Computed values

An In atom (bonded to 6 O; 3.28 Å from the defect) at an O vacancy holding two H (charge +2; as one H on metal and a hydroxyl; the missing O was bonded to 1 In, 1 Ga and 2 Zn; nearest metals Ga at 1.8 Å, Zn at 2.1 Å, In at 2.3 Å, Zn at 2.5 Å and Zn at 3.3 Å) in amorphous phase of InGaZnO₄ (270 K/ps quench) was studied in r²SCAN (remark: such values missed their lab check, which had only other elements; a learned potential made the glass), where its quadrupole coupling C_Q of ¹¹⁵In equals -149 MHz and its field-gradient asymmetry η equals 0.37.
An In atom (bonded to 5 O; 2.98 Å from the defect) at interstitial H (charge +1; as a hydroxyl; nearest metals In at 2.6 Å, In at 2.6 Å, In at 2.7 Å, Ga at 2.8 Å and In at 3.0 Å) in amorphous InGaZnO_x (In/Ga/Zn molar ratio 4/2/3) was studied in HSE06 on r2SCAN geometries (remark: such values missed their lab check, which had only other elements; a learned potential made the glass), where its quadrupole coupling C_Q of ¹¹⁵In equals 155 MHz.
Within r²SCAN, an In atom (bonded to 5 O; 3.88 Å from the defect) at an O vacancy (charge 0; the missing O was bonded to 3 In; nearest metals In at 1.3 Å, In at 1.9 Å, In at 2.5 Å, In at 3.6 Å and In at 3.6 Å) in amorphous InGaZnO_x (In/Ga/Zn molar ratio 10/1/1) (remark: such values missed their lab check, which had only other elements; a learned potential made the glass; includes a lasting rearrangement of the glass) is found to have a quadrupole coupling C_Q of ¹¹⁵In of 138 MHz and a field-gradient asymmetry η of 0.88.
Within r²SCAN, an In atom (bonded to 6 O; 3.69 Å from the defect) at an O vacancy holding one H (charge +1; as H on metal; the missing O was bonded to 2 In, 1 Ga and 1 Zn; nearest metals Zn at 1.8 Å, In at 2.0 Å, In at 2.1 Å, Ga at 2.8 Å and Ga at 3.5 Å) in amorphous InGaZnO_x (In/Ga/Zn molar ratio 3/1/2) (remark: such values missed their lab check, which had only other elements; a learned potential made the glass) is found to have a quadrupole coupling C_Q of ¹¹⁵In of 98 MHz and a field-gradient asymmetry η of 0.20.
Within HSE06 on r2SCAN geometries, an In atom (bonded to 5 O; 2.63 Å from the defect) at interstitial H (charge -1; as a hydroxyl; nearest metals Zn at 2.6 Å, In at 2.6 Å, In at 2.7 Å, Ga at 3.0 Å and Ga at 3.1 Å) in amorphous InGaZnO_x (In/Ga/Zn molar ratio 1/3/2) (remark: such values missed their lab check, which had only other elements; a learned potential made the glass; metals trap two of the electrons, and in HSE06 such forms are almost never as stable as charge +1) is found to have a quadrupole coupling C_Q of ¹¹⁵In of -468 MHz.
An In atom (bonded to 6 O at 2.09 to 2.24 Å) in non-crystalline In₂O₃ (sample 1, generated by quenching, no defect introduced) was studied in LAK on r2SCAN geometries (remark: such values missed their lab check, which had only other elements; a learned potential made the glass), where its quadrupole coupling C_Q of ¹¹⁵In equals -93 MHz.
An In atom (bonded to 6 O at 2.05 to 2.27 Å) in amorphous InGaZnO_x (In/Ga/Zn molar ratio 4/1/1) (sample 2, generated by quenching, no defect introduced) was studied in LAK on r2SCAN geometries (remark: such values missed their lab check, which had only other elements; a learned potential made the glass), where its quadrupole coupling C_Q of ¹¹⁵In equals -133 MHz.
An In atom (with a share of the trapped electrons; neighbours O at 2.12, 2.16 and 2.23 Å; nearest metal In at 2.84 Å; 2.12 Å from the defect) at an O vacancy (charge 0; the missing O was bonded to 4 In; nearest metals In at 2.1 Å, In at 2.2 Å, In at 2.6 Å, In at 2.7 Å and Zn at 3.3 Å) in amorphous ternary oxide containing indium and zinc in a mole ratio of 5 to 1 was studied in r²SCAN (remark: such values missed their lab check, which had only other elements; a learned potential made the glass; the structure isn't a minimum in HSE06; the sign means little, as η is near 1), where its quadrupole coupling C_Q of ¹¹⁵In equals 169 MHz and its field-gradient asymmetry η equals 0.98.
Within r2SCAN with semicore states, an In atom (bonded to 5 O at 2.12 to 2.17 Å) in amorphous InGaZnO_x (In/Ga/Zn molar ratio 3/1/1) (sample 1, generated by quenching, no defect introduced) (remark: such values missed their lab check, which had only other elements; a learned potential made the glass; the sign means little, as η is near 1) is found to have a quadrupole coupling C_Q of ¹¹⁵In of -171 MHz.
An In atom (bonded to 5 O; 2.36 Å from the defect) at an O vacancy (charge +2; the missing O was bonded to 1 In, 1 Ga and 2 Zn; nearest metals Zn at 1.9 Å, In at 2.4 Å, Zn at 2.8 Å, Ga at 2.8 Å and Ga at 3.6 Å) in amorphous InGaZnO_x (In/Ga/Zn molar ratio 2/1/1) was studied in HSE06 on r2SCAN geometries (remark: such values missed their lab check, which had only other elements; a learned potential made the glass; includes a lasting rearrangement of the glass; the sign means little, as η is near 1), where its quadrupole coupling C_Q of ¹¹⁵In equals 266 MHz.
An In atom (neighbours O at 1.99, 2.09, 2.15, 2.17 and 2.23 Å; nearest metal Zn at 2.93 Å; 2.33 Å from the defect) at an O vacancy (charge +2; the missing O was bonded to 3 In and 1 Zn; nearest metals In at 2.3 Å, In at 2.3 Å, Zn at 2.6 Å, In at 2.6 Å and In at 3.7 Å) in amorphous InGaZnO_x (In/Ga/Zn molar ratio 5/1/3) was studied in r²SCAN (remark: such values missed their lab check, which had only other elements; a learned potential made the glass; the sign means little, as η is near 1), where its quadrupole coupling C_Q of ¹¹⁵In equals -271 MHz and its field-gradient asymmetry η equals 0.92.
An In atom (bonded to 6 O; 2.96 Å from the defect) at an O vacancy holding two H (charge +2; as one H on metal and a hydroxyl; the missing O was bonded to 2 In, 1 Ga and 1 Zn; nearest metals Zn at 1.9 Å, In at 2.2 Å, Ga at 2.4 Å, In at 2.6 Å and Zn at 3.2 Å) in amorphous InGaZnO_x (In/Ga/Zn molar ratio 2/1/2) was studied in r²SCAN (remark: such values missed their lab check, which had only other elements; a learned potential made the glass), where its quadrupole coupling C_Q of ¹¹⁵In equals 145 MHz and its field-gradient asymmetry η equals 0.88.
Within LAK on r2SCAN geometries, an In atom (bonded to 6 O; 2.77 Å from the defect) at interstitial H (charge -1; as a hydroxyl; nearest metals In at 2.7 Å, In at 2.7 Å, In at 2.7 Å, In at 2.8 Å and In at 2.9 Å) in amorphous ternary oxide containing indium and gallium in a mole ratio of 3 to 1 (remark: such values missed their lab check, which had only other elements; a learned potential made the glass; it may ionize in a larger cell; metals trap two of the electrons, and in HSE06 such forms are almost never as stable as charge +1; the sign means little, as η is near 1) is found to have a quadrupole coupling C_Q of ¹¹⁵In of -179 MHz.
An In atom (bonded to 6 O; 2.71 Å from the defect) at an O vacancy holding two H (charge +2; as one H on metal and a hydroxyl; the missing O was bonded to 2 In and 1 Zn; nearest metals In at 1.9 Å, Zn at 2.3 Å, In at 2.6 Å, Ga at 2.9 Å and Ga at 3.3 Å) in amorphous InGaZnO_x (In/Ga/Zn molar ratio 3/2/1) was studied in HSE06 on r2SCAN geometries (remark: such values missed their lab check, which had only other elements; a learned potential made the glass), where its quadrupole coupling C_Q of ¹¹⁵In equals -314 MHz.
Within r²SCAN, an In atom (bonded to 6 O; 3.60 Å from the defect) at an O vacancy (charge 0; the missing O was bonded to 1 In and 2 Ga; nearest metals Ga at 1.6 Å, In at 1.6 Å, Ga at 2.7 Å, Ga at 3.0 Å and In at 3.2 Å) in amorphous In-Ga oxide (In:Ga = 1:1) (remark: such values missed their lab check, which had only other elements; a learned potential made the glass) is found to have a quadrupole coupling C_Q of ¹¹⁵In of -261 MHz and a field-gradient asymmetry η of 0.41.
An In atom (bonded to 6 O; 3.77 Å from the defect) at an O vacancy (charge 0; the missing O was bonded to 1 In and 3 Zn; nearest metals Zn at 1.7 Å, Zn at 1.8 Å, Zn at 2.1 Å, In at 2.2 Å and Zn at 2.9 Å) in amorphous ternary oxide containing indium and zinc in a mole ratio of 1 to 5 was studied in r²SCAN (remark: such values missed their lab check, which had only other elements; a learned potential made the glass; it may ionize in a larger cell; the sign means little, as η is near 1), where its quadrupole coupling C_Q of ¹¹⁵In equals 201 MHz and its field-gradient asymmetry η equals 0.99.
An In atom (with a share of the trapped electrons; neighbours O at 2.16, 2.17, 2.26 and 2.27 Å; nearest metal In at 2.79 Å; 3.98 Å from the defect) at interstitial H (charge -1; as a hydroxyl; nearest metals Zn at 2.4 Å, Zn at 2.5 Å, In at 2.8 Å, In at 2.9 Å and In at 2.9 Å) in amorphous InGaZnO_x (In/Ga/Zn molar ratio 2/2/1) was studied in LAK on r2SCAN geometries (remark: such values missed their lab check, which had only other elements; a learned potential made the glass; metals trap two of the electrons, and in HSE06 such forms are almost never as stable as charge +1; includes a lasting rearrangement of the glass; the sign means little, as η is near 1), where its quadrupole coupling C_Q of ¹¹⁵In equals -282 MHz and its field-gradient asymmetry η equals 0.88.